DFT-PBEsol predicts that a Zr-for-Ti substitution (Zr_Ti) in D019 Ti₃In [P6₃/mmc] (1 out of 18) has a density of states within about 0.4 eV of the Fermi energy of 1.235 states/eV per atom.